DFT results

r2SCAN+rVV10 gives TaPd2Te3 (space group P2_1/m) a mean Bader charge (Pd) of -0.37 e, a mean Bader charge (Ta) of 1.45 e and a mean Bader charge (Te) of -0.24 e.
DFT (r2SCAN) gives FrZn2HP2O8 (space group Cmce) a mean Bader charge (Fr) of 0.94 e, a mean Bader charge (Zn) of 1.41 e, a mean Bader charge (H) of 0.66 e, a mean Bader charge (P) of 3.87 e and a mean Bader charge (O) of -1.52 e.
DFT (r2SCAN) gives Nb2P5 (space group Pnma) a mean Bader charge (Nb) of 1.42 e and a mean Bader charge (P) of -0.57 e.
DFT (r2SCAN) predicts that Hf2AlSi3 (space group Amm2) has a mean Bader charge (Hf) of 1.32 e, a mean Bader charge (Al) of 0.93 e and a mean Bader charge (Si) of -1.19 e.
DFT (r2SCAN) gives CaPd4Sb2 (space group P4_2/mnm) a mean Bader charge (Ca) of 1.43 e, a mean Bader charge (Pd) of -0.37 e and a mean Bader charge (Sb) of 0.03 e.
r2SCAN+U predicts that FeRhSbO6 (space group P-31c) has a mean Bader charge (Fe) of 1.99 e, a mean Bader charge (Rh) of 1.63 e, a mean Bader charge (Sb) of 3.03 e and a mean Bader charge (O) of -1.11 e.
DFT (r2SCAN) predicts that Ti3Mn2Co (space group P4/mmm) has a mean Bader charge (Ti) of 1.20 e, a mean Bader charge (Mn) of -1.14 e and a mean Bader charge (Co) of -1.30 e.
r2SCAN+rVV10 predicts that K2Ge3Te5 (space group C2/m) has a mean Bader charge (K) of 0.80 e, a mean Bader charge (Ge) of 0.43 e and a mean Bader charge (Te) of -0.58 e.
r2SCAN+rVV10 predicts that Rb3SiPo3 (space group C2/m) has a mean Bader charge (Rb) of 0.77 e, a mean Bader charge (Si) of 0.40 e and a mean Bader charge (Po) of -0.90 e.
r2SCAN+U+rVV10 gives Rb4MnBr6 (space group R-3c) a mean Bader charge (Rb) of 0.84 e, a mean Bader charge (Mn) of 1.35 e and a mean Bader charge (Br) of -0.79 e.
DFT (r2SCAN) predicts that NiTi3Te6 (space group R-3) has a mean Bader charge (Ni) of 0.27 e, a mean Bader charge (Ti) of 1.45 e and a mean Bader charge (Te) of -0.77 e.
DFT (r2SCAN) gives K2Li2SiO4 (space group P-1) a mean Bader charge (K) of 0.84 e, a mean Bader charge (Li) of 0.88 e, a mean Bader charge (Si) of 3.28 e and a mean Bader charge (O) of -1.68 e.